When Li interstitial migration in WC (P-6m2) is calculated with PBEsol on r2SCAN geometries (remark: not checked against measurements), the barrier to migration parallel to the (001) plane is 4.94 eV, the upper bound on the 3D migration barrier is 5.67 eV and the E_sol of Li at the highest saddle point (μ_Li = E_bulk) is 7.50 eV.
When N migration by the interstitial mechanism in Mo (Im-3m) (path: the lowest for long-range travel) is calculated with r2SCAN, the diffusion energy barrier is 0.77 eV.
We ran r2SCAN on the Lu adatom on Al-terminated L12 Al3Lu(110) (ideal surface with the energetically preferred termination) (remark: this method missed its lab check on pure metals' adatoms; its lowest form is Lu on Al's site plus Al adatom; a lower path may exist; uses lower magnetic states in which it wasn't relaxed; this ideal face wouldn't be stable in equilibrium) and found that its migration barrier along [001] is 1.07 eV, its diffusion activation energy Q = E_f + Em along [001], stoichiometric crystal at 300 °C is 1.90 eV and its transition-state energy relative to the unreconstructed defect for migration along [001] is 0.98 eV.
When diffusion of the Mo vacancy along the (103)[010] symmetric tilt grain boundary in C11b MoSi2 is calculated with RPBE (remark: not checked against measurements), the migration barrier along [010] is 3.91 eV, the migration barrier along [-301] is 6.58 eV, the excess migration barrier over bulk for the easiest direction is -1.42 eV and the migration barrier in the easiest direction minus the bulk's, plus the segregation energy is -2.27 eV.
We ran PBEsol on the Ca-site vacancy at the Ca/Si-terminated (10-11) facet of CaSi2 (R-3m) (ideal surface with the energetically preferred termination) (remark: the same calculation in r2SCAN missed its lab check on pure metals' adatoms; this ideal face wouldn't be stable in equilibrium) and found that its migration barrier along [010] is 0.71 eV and its diffusion activation energy Q = E_f + Em along [010], stoichiometric crystal at 300 °C is 0.94 eV.
We ran RPBE on r2SCAN geometries on vacancy-assisted Ag migration in Ti2N (P42/mnm) (substitutional on the Ti site, paired with V_Ti) (remark: not checked against measurements; activation energies built on it missed their lab check) and found that its migration energy along [001] is 2.38 eV, its upper bound on the 3D migration barrier is 2.57 eV and its highest transition-state energy among the impurity hops, referenced to the ground-state impurity–vacancy complex is 0.64 eV.
We ran optB86b-vdW on r2SCAN geometries on vacancy-assisted Al migration in MoP (P-6m2) (substitutional on the P site, paired with V_P) (remark: not checked against measurements; activation energies built on it missed their lab check) and found that its barrier to migration parallel to the (001) plane is 1.91 eV, its upper bound on the 3D migration barrier is 4.67 eV and its highest transition-state energy among the impurity hops, referenced to the ground-state impurity–vacancy complex is 1.27 eV.
When Zn interstitial migration in cuprite (Cu2O) (path: the lowest for long-range travel, charge 0) is calculated with r2SCAN (remark: not checked against measurements), the diffusion energy barrier is 0.72 eV.
When Al interstitial migration in VN (P-6m2) is calculated with HSE06 on r2SCAN geometries (remark: not checked against measurements; a hybrid on so coarse a k-mesh is unreliable in a metal), the Em (3D) is 2.13 eV.
We ran optB86b-vdW on r2SCAN geometries on vacancy-assisted Pt migration in HfN (Fm-3m) (substitutional on the N site, paired with V_N) (remark: not checked against measurements; activation energies built on it missed their lab check) and found that its Em (3D) is 3.37 eV and its highest transition-state energy among the impurity hops, referenced to the ground-state impurity–vacancy complex is 3.27 eV.
We ran HSE06 on V_Si-mediated P_Si diffusion in 4H-SiC (path: the lowest for long-range travel within one plane, charge -2) (remark: not checked against measurements) and found that its diffusion energy barrier is 3.61 eV.
When vacancy-assisted Cu migration in AlTi2C (P63/mmc) (substitutional on the Al site, paired with V_Al) is calculated with RPBE on r2SCAN geometries (remark: not checked against measurements; activation energies built on it missed their lab check), the barrier to migration parallel to the (001) plane is 0.86 eV and the highest transition-state energy among the impurity hops, referenced to the ground-state impurity–vacancy complex is 0.36 eV.
We ran r2SCAN on Fe interstitial migration in monoclinic HfO2 (P21/c) (path: the lowest for long-range travel within one plane, charge 0) (remark: not checked against measurements) and found that its diffusion energy barrier is 2.36 eV and its volume of migration, defined as +∂Em/∂p is 6.8 Å³.
We ran r2SCAN on Na interstitial migration in fluorite CaF2 (path: the lowest for long-range travel, charge +1) (remark: not checked against measurements) and found that its diffusion energy barrier is 2.55 eV, its volume of migration, defined as +∂Em/∂p is 9.6 Å³, its biaxial strain sensitivity of the activation energy for migration, (001) plane, tension positive, signed minimum over orientations is -82 meV/%, its rate of change of the diffusion barrier with equibiaxial tensile strain in the (001) plane, highest value over orientations is -75 meV/%, its minimum strain derivative of the migration barrier over orientations, uniaxial stress along [110] (tensile strain positive) is -54 meV/% and its maximum strain derivative of the migration barrier over orientations, uniaxial stress along [110] (tensile strain positive) is 14 meV/%.
We ran HSE06 on diffusion of the As interstitial or interstitialcy along the Σ7 (321)[-111] symmetric tilt grain boundary in diamond-cubic Si (charge 0) (remark: not checked against measurements) and found that its migration barrier along [-111] is 2.37 eV, its migration barrier along [1-45] is 2.37 eV, its excess migration barrier over bulk for the easiest direction is 2.19 eV and its migration barrier in the easiest direction minus the bulk's, plus the segregation energy is -1.27 eV.
When W interstitial migration in AlTiN2 (I41/amd) (ordered phase of the alloy) is calculated with optB86b-vdW on r2SCAN geometries (remark: not checked against measurements), the migration energy along [100] is 2.11 eV, the E_sol of W at the highest saddle point (μ_W = E_bulk) is 12.13 eV, the true interstitial energy above the ground-state configuration on a host lattice site is 1.71 eV and the migration barrier for purely interstitial diffusion, without occupying a host lattice site is 1.28 eV.
When Ru interstitial migration in Ta4N3 (I4/mmm) (ordered phase of the alloy) is calculated with optB86b-vdW on r2SCAN geometries (remark: not checked against measurements; a lower path may be missing), the barrier to migration parallel to the (001) plane is 2.95 eV, the Em (3D) is 3.62 eV and the E_sol of Ru at the highest saddle point (μ_Ru = E_bulk) is 8.70 eV.
We ran RPBE on Zr on Si's site paired with one Si vacancy in Zr2Si (I4/mcm) (remark: the same calculation in r2SCAN missed its lab check on diffusion in compounds) and found that its migration energy along the c axis is 2.06 eV, its activation energy for diffusion along c (formation + migration), stoichiometric crystal at 300 °C is 7.06 eV and its migration barrier along the c axis relative to the lowest metastable state on the path is 1.60 eV.
We ran PBEsol on V_Co-mediated Sn_Co diffusion in α-Co (path: the lowest for long-range travel) and found that its diffusion energy barrier is 1.34 eV.
When a native Al interstitial in MoAl5 (R-3c) is calculated with r2SCAN (remark: this method missed its lab check on diffusion in compounds; a lower path may exist), the migration energy along the c axis is 0.52 eV and the activation energy for diffusion along c (formation + migration), stoichiometric crystal at 300 °C is 5.16 eV.
When a single Ti atom adsorbed on the (130) surface (Si/Ti termination) of C49-structured TiSi2 (ideal surface with the energetically preferred termination) is calculated with RPBE (remark: the same calculation in r2SCAN missed its lab check on pure metals' adatoms; its lowest form is Ti on Si's site plus Si adatom; a lower path may exist; uses lower magnetic states in which it wasn't relaxed; this ideal face wouldn't be stable in equilibrium), the migration barrier along [001] is 1.18 eV, the diffusion activation energy Q = E_f + Em along [001], stoichiometric crystal at 300 °C is 2.66 eV, the transition-state energy relative to the unreconstructed defect for migration along [001] is 0.67 eV, the migration barrier perpendicular to [001] is 1.96 eV, the activation energy for diffusion perpendicular to [001] (formation + migration), stoichiometric crystal at 300 °C is 3.44 eV and the hopping barrier across [001] measured from the deepest metastable state on the hop path is 1.46 eV.
We ran HSE06 on Al migration by the interstitial mechanism in C (Fd-3m) (path: the lowest for long-range travel, charge +1) and found that its diffusion energy barrier is 0.67 eV.
We ran r2SCAN on In interstitial migration in Ge (path: the lowest for long-range travel, charge +1) and found that its diffusion energy barrier is 1.21 eV.
We ran HSE06 on N migration by the interstitial mechanism in monoclinic ZrO2 (P21/c) (path: the lowest for long-range travel within one plane, charge +3) (remark: not checked against measurements) and found that its diffusion energy barrier is 1.64 eV, its volume of migration, defined as +∂Em/∂p is 4.4 Å³, its slope of migration energy vs. tensile biaxial strain in the (001) plane is -64 meV/% and its dE_m/dε (uniaxial stress ∥ [100], tensile ε > 0) is -14 meV/%.
We ran r2SCAN on Li interstitial migration in WN (Pm-3m) (remark: not checked against measurements) and found that its Em (3D) is 7.10 eV and its E_sol of Li at the highest saddle point (μ_Li = E_bulk) is 5.26 eV.
We ran HSE06 on Sn migration by the interstitial mechanism in zinc-blende SiGe (F-43m) (an ordered alloy, path: the lowest for long-range travel, charge 0) (remark: not checked against measurements) and found that its diffusion energy barrier is 1.18 eV.
When substitutional Co on the Si sublattice paired with a single Si vacancy in CoSi (P213) is calculated with r2SCAN (remark: this method missed its lab check on diffusion in compounds; uses lower magnetic states in which it wasn't relaxed), the diffusion energy barrier is 1.11 eV and the activation energy for diffusion (formation + migration), stoichiometric crystal at 300 °C is 3.38 eV.
We ran r2SCAN on a vacancy on the Ru sublattice in Ru2Si (Pnma) (remark: this method missed its lab check on diffusion in compounds) and found that its migration barrier along the a axis is 1.76 eV, its activation energy for diffusion along a (formation + migration), stoichiometric crystal at 300 °C is 3.24 eV, its migration energy Em (∥ b) is 1.51 eV, its activation energy for diffusion along b (formation + migration), stoichiometric crystal at 300 °C is 2.99 eV, its migration energy along the c axis is 1.76 eV and its activation energy for diffusion along c (formation + migration), stoichiometric crystal at 300 °C is 3.24 eV.
We ran PBEsol on the Ru adatom on hcp Ru(11-20) (larger periodic cell containing 160 sites, ideal bulk-truncated surface) (remark: the same calculation in r2SCAN missed its lab check; uses lower magnetic states in which it wasn't relaxed; this ideal face wouldn't be stable in equilibrium) and found that its migration barrier along [001] is 0.86 eV and its migration barrier perpendicular to [001] is 1.56 eV.
When the Pd adatom on Pd/Si-terminated Fe2P-type Pd2Si(10-10) (ideal cut, lowest-energy termination) is calculated with PBEsol (remark: the same calculation in r2SCAN missed its lab check on pure metals' adatoms; the crystal distorts easily, so it may depend on the cell), the migration barrier along [001] is 0.74 eV and the diffusion activation energy Q = E_f + Em along [001], stoichiometric crystal at 300 °C is 1.04 eV.
When interstitial Zr in ZrSi (Cmcm) is calculated with r2SCAN (remark: this method missed its lab check on diffusion in compounds; its lowest form is Zr on Si's site plus Si interstitial; a lower path may exist), the migration energy along the c axis is 1.29 eV, the activation energy for diffusion along c (formation + migration), stoichiometric crystal at 300 °C is 9.47 eV and the migration barrier along the c axis relative to the lowest metastable state on the path is 0.37 eV.
We ran PBEsol on the Al adatom on Al/Sc-terminated C15 Al2Sc(110) (ideal surface with the energetically preferred termination) (remark: the same calculation in r2SCAN missed its lab check on pure metals' adatoms; a lower path may exist; this ideal face wouldn't be stable in equilibrium) and found that its migration barrier perpendicular to [-110] is 1.85 eV.